HSE06 run on PdInPb (Ima2) finished: longitudinal speed of sound in a polycrystal = 3.312 km/s, transverse speed of sound in a polycrystal = 1.687 km/s, elastic Debye temperature = 201.5 K
MACE-MPA-0 (machine-learned potential) run on lead metasilicate (Pm-3m) finished: longitudinal speed of sound in a polycrystal = 5.238 km/s, transverse speed of sound in a polycrystal = 2.820 km/s, elastic Debye temperature = 425.1 K
PBEsol run on Li4CaSc3 (Cmmm) finished: longitudinal speed of sound in a polycrystal = 5.339 km/s, transverse speed of sound in a polycrystal = 3.017 km/s, elastic Debye temperature = 353.6 K
PBEsol run on Lu8CNO6 (Fm-3m) finished: longitudinal speed of sound in a polycrystal = 5.079 km/s, transverse speed of sound in a polycrystal = 3.042 km/s, elastic Debye temperature = 428.5 K